Computed values

When CuMn2CrO6 [C2/m] is calculated with r2SCAN+U, the formation energy per atom is -1.75 eV/atom.

When Cs5Cd4As2Te2I3 [P4/mmm] is calculated with DFT-r2SCAN, the formation energy per atom is -1.08 eV/atom.

When CaAgMo2O8 [P21] is calculated with r2SCAN+U, the formation energy per atom is -1.97 eV/atom.

When Ac4Bi2MgO4 [I4/mmm] is calculated with DFT-r2SCAN, the formation energy per atom is -2.62 eV/atom.

We ran r2SCAN+rVV10 on RbWO3 [Fd-3m] and found that its formation energy per atom is -2.18 eV/atom.

We ran r2SCAN+rVV10 on IrSbP [P21] and found that its formation energy per atom is -0.56 eV/atom.

When diboron trioxide [Ia-3] is calculated with DFT-r2SCAN, the formation energy per atom is -2.44 eV/atom. When B2O3 (α (hexagonal), P3121) is measured, the formation enthalpy is -1272.8 kJ/mol (single crystal).

When Rb2BaCa2ThO6 [C2/m] is calculated with HSEsol, the formation energy per atom is -2.75 eV/atom.